According to HSE, Zn2Al2TaN5 in Cmc2_1 has a theoretical bandgap energy of 3.60 eV.